Q: What does revPBE+D3(BJ) give for Au1 H1 O2 (Pnnm) (at 10 GPa) (remark: doubtful: it includes the strain energy of another functional's geometry)?
A: The enthalpy with the Pmn21 phase taken as zero is 1.680 meV/atom.